* CaSbS2Br (C2/m): derived from diffusion Monte Carlo on cohesion (with LDA's fixed nodes) and from the RPA on formation and cohesion (on r²SCAN's orbitals) RPA underestimate of E$_{coh}$ 0.19 eV per atom
* Cu$_2$SnSe$_2$S (Cmc2$_1$, orthorhombic), (001) face: DFT (r2SCAN) γ$_{surf}$ 0.29 J m-2
* AgCd$_2$GaTe$_4$ (I-42m, tetragonal): r²SCAN+rVV10 volume 32.3 Å^3/atom
* triclinic NiV$_2$O$_6$: PBEsol+DMFT at 600 K, paramagnetic largest DMFT instantaneous local moment m$_{inst}$ along the spin quantisation axis 1.87 μB, largest dynamically screened local magnetic moment along a single axis in the paramagnetic phase (DMFT) 1.81 μB, calculated energy gap of the paramagnetic state from dynamical mean-field theory 2.45 eV
* DyCoGa$_5$ (P4/mmm, tetragonal): DFT (r2SCAN) (remark: 4f moments left out) magnetic moment per atom 0.00 μB/atom
* SrTi(BO$_3$)$_2$ (R-3, rhombohedral): the RPA on formation and cohesion (on r²SCAN's orbitals) RPA atomization energy per atom 6.23 eV per atom
* Sr$_2$CaF$_6$ (I4/mmm, tetragonal): DFT (r2SCAN) bulk elastic modulus 79 GPa
* As$_4$S$_4$ (C2/c, monoclinic): hybrid DFT (HSE06) calculated E$_g$^dir 2.52 eV
* MnFeGa$_2$ (P4/mmm, tetragonal): DFT (r2SCAN) magnetic moment per atom 0.00 μB/atom
* Mg$_5$Ta$_3$N$_8$ (R-3m, rhombohedral): DFT (r2SCAN) ρ$_{calc}$ 7.78 g/cc, E$_{hull}$ (compound itself excluded from the hull) 36 meV atom⁻¹, cohesive energy per atom 5.72 eV per atom, density of states at the Fermi level 0.16 per eV per atom
* MoN (P6$_3$/mmc, hexagonal): DFT (r2SCAN) ρ$_{calc}$ 9.14 g/cc, cohesive energy per atom 5.71 eV per atom, density of states at the Fermi level 0.34 per eV per atom [expt.: MoN (hexagonal): density 9.18 g/cm³ (theoretical (full) density)]
* Mn2Pd3 (Cmcm), (151) surface: DFT (r2SCAN) γ$_{surf}$ 1.53 J m-2
* Ca5O4(OH)2 (P-3m1): hybrid DFT (HSE06) calculated E$_g$^dir 5.76 eV
* Sc$_3$MgC$_4$ (Immm, orthorhombic): the RPA on formation and cohesion (on r²SCAN's orbitals) RPA atomization energy per atom 5.63 eV per atom, ACFDT-RPA formation energy -0.43 eV per atom
* rock-salt BaS (Fm-3m, cubic): DFT (r2SCAN) calculated E$_g$^dir 2.70 eV [expt.: smallest direct gap 3.94 eV (NaCl structure, 2 K, at X)]
* Zr$_2$NiAl$_3$ (R-3m, rhombohedral), (02-21) face: DFT (r2SCAN) vacuum work function 3.94 eV